{"compound": "SrIn2SnO6", "space_group": "R3", "system": "antimony substitutional on tin, 1 of 4 replaced", "method": "DFT (PBEsol)", "substitution energy [eV]": 1.1}
{"compound": "Pb3SeTe2", "space_group": "Pmmn", "system": "(010) surface, 12.7 Å film", "method": "HSE12", "calculated minimum direct band gap [eV]": 1.639}
{"compound": "BeSnSb2", "space_group": "I-42d", "system": "(110)-oriented surface, film thickness 10.7 Å", "method": "r2SCAN meta-GGA", "mean NN distance [angstrom]": 2.535, "film thickness measured between the outermost atomic centers [angstrom]": 9.236, "smallest interatomic separation [angstrom]": 2.410}
{"compound": "Y6In2NO", "space_group": "Fm-3m", "system": "neutral indium vacancy, 40-atom host supercell, chemical potentials taken from the elemental phases", "method": "DFT-LDA", "remark": "doubtful: it includes the strain energy of another functional's geometry", "ΔE_f [eV]": 4.2}
{"compound": "MgHg3SeTe3", "space_group": "Pmm2", "method": "r2SCAN meta-GGA", "average volume per atom [Å³/atom]": 33}
{"compound": "zirconium disilicide", "space_group": "C2/c", "system": "sodium substitutional on zirconium, 1 of 10 replaced", "method": "SCAN+rVV10", "remark": "doubtful: it includes the strain energy of another functional's geometry", "substitution energy [eV]": 3.5}
{"compound": "Zr2TiPt2NiGe3", "space_group": "Imm2", "method": "MACE-MPA-0 (machine-learned potential)", "v_t (polycrystal) [km s⁻¹]": 2.558, "Debye temperature Θ_D from the average sound velocity [K]": 323.4}
{"compound": "magnesium selenate", "space_group": "Pnma", "system": "gold substitutional on magnesium, 1 of 8 replaced", "method": "HSE06 hybrid DFT", "calculated largest energy gap near the Fermi level [eV]": 2.471, "calculated E_LUMO − E_HOMO [eV]": 2.471, "total spin magnetic moment of the cell [μB]": 1, "maximum site-projected spin moment [μB]": 0.603}
{"compound": "Ti3Co2Cu3", "space_group": "P-62m", "system": "Pd substituting for Cu, 1 in 9", "method": "DFT (PBEsol)", "substitution energy [eV]": -0.9}
{"compound": "cubic double perovskite strontium aluminum niobate", "system": "zinc substitutional on aluminum, 1 of 4 replaced", "method": "DFT (PBEsol)", "substitution energy [eV]": 6.2}
{"compound": "HfTeSCl2", "space_group": "Cm", "method": "HSE06+D3(BJ)", "calculated bandgap energy [eV]": 1.2}
{"compound": "Mg2HgZn2Te5", "space_group": "Imm2", "method": "DFT (PBEsol)", "remark": "without LO-TO splitting", "top zone-centre optical mode [cm⁻¹]": 269}